amorphous indium gallium oxide with an atomic In:Ga ratio of 1:1, In atom (bonded to 5 O; 3.81 Å from the defect) at an O vacancy holding one H (charge +1; as H on metal; the missing O was bonded to 1 In and 2 Ga; nearest metals Ga at 1.9 Å, Ga at 1.9 Å, In at 2.4 Å, In at 3.4 Å and Ga at 3.5 Å) | r²SCAN (remark: such values missed their lab check, which had only other elements; a learned potential made the glass) | quadrupole coupling C_Q of ¹¹⁵In: 207 MHz | field-gradient asymmetry η: 0.27